DFT results

C at the Σ5 (310)[001] symmetric tilt grain boundary in bcc Mo (interstitial, 3.19 solute atoms per nm²) was studied in r²SCAN (remark: the solute changed the boundary's structure), where its shortest C-Mo distance equals 2.22 Å, its Bader charge of the C solute equals -1.52 e and its expansion normal to the boundary, relative to the clean one equals 0.09 Å.